Within HSE06, orthorhombic Pt2RhZn [Cmmm, #65] (remark: without LO-TO splitting) is found to have a highest phonon wavenumber at q = 0 (without LO–TO splitting) of 233 cm-1.
Within HISS, tetragonal GaMgNi2 [P4/mmm, #123] (remark: doubtful: it relaxed to a cell whose proportions differ from the given one's by over 8%; without LO-TO splitting) is found to have a highest phonon wavenumber at q = 0 (without LO–TO splitting) of 339 cm-1.